formula; symmetry; system; method; remark; result
PbBi2S4; R-3m; -; r2SCAN+rVV10; -; formation energy from the elements -0.6 eV per atom
Ga2MgSe3Te; P1, triclinic; -0.75% uniaxial strain parallel to [010]; r2SCAN meta-GGA; -; "lattice constant a 5.844 Å; unit-cell parameter b 5.901 Å; cell length c 6.833 Å; density 4.590 g/cm^3; mean nearest-neighbour (NN) spacing 2.476 Å; smallest first-neighbour distance of selenium 2.425 Å"
SnSbO2I; I4mm, tetragonal; -; mTASK; -; computed minimum direct band gap 2.593 eV
zircon-type VLuO4; I4_1/amd, tetragonal; -; DFT-LDA; doubtful: it includes the strain energy of another functional's geometry; formation energy from the elements -3.3 eV per atom
IrZr2; I4/mcm, tetragonal; -; GAM; -; formation energy from the elements -0.4 eV per atom
CoLi2Sr2O2S2; I4/mmm, tetragonal; +1.5% uniaxial strain parallel to [001]; HSE06 hybrid DFT; -; magnetic moment 0.3 μ_B/atom
Sc3RuPt2; P4/mmm; -; r2SCAN meta-GGA; -; "average DOS within approximately ±0.2 eV of the Fermi level 0.332 states/eV per atom; intraband plasma frequency ωp (isotropic average) 4.957 eV; intraband plasma frequency ωp (E ∥ ab) 5.419 eV; unscreened plasma frequency along c 3.874 eV; directionally averaged resistivity–mean free path product 14.82 10⁻¹⁶ Ω m²; (ρλ)_ab 12.31 10⁻¹⁶ Ω m²"
Zn2CdMgTe4; I-42m, tetragonal; -; DFT (PBEsol); -; "c13 36.64 GPa; c33 61.36 GPa; c44 22.43 GPa; VRH Poisson's ratio 0.328; aggregate compressional wave velocity VP 3.558 km/s; transverse elastic wave velocity in the polycrystal 1.801 km/s"
WCaSeO3; P1, triclinic; -; DFT (PBEsol); doubtful: the cell and its end members may not have kept one structure; energy of mixing ΔE_mix (reference states: CaWO4 and CaWSe4, both in space group I41/a) 101.2 meV per atom
Al2In3As5; R3m, rhombohedral; -; HSE06 hybrid DFT; -; lowest ω_opt(Γ) (< 0 if imaginary) 36.36 cm⁻¹
Ca4B2O6BrCl; P3m1, trigonal; -; r2SCAN meta-GGA; -; formation energy from the elements -3.0 eV per atom
AuPdRhLa; Pmmm, orthorhombic; -; DFT (PBEsol); -; formation energy from the elements -0.6 eV per atom
AuBO2; Cc, monoclinic; -; MACE-MPA-0 (machine-learned potential); -; bulk modulus B0 40 GPa
Al2In3Ta3; P-62m, hexagonal; -; DFT-LDA; -; formation energy from the elements 0.1 eV per atom
SnTiZrSe6; P3m1, trigonal; uniaxial ε_[0001] = +1.5%, ε⊥ = 0; GAM; doubtful: the gap is so narrow that the bands may be crossed or inverted; computed band gap 0.1 eV
Ir4P4Te3S; R3; -; DFT (PBEsol); -; "aggregate compressional wave velocity VP 5.587 km/s; transverse elastic wave velocity in the polycrystal 3.226 km/s; ΘD (elastic) 410.9 K"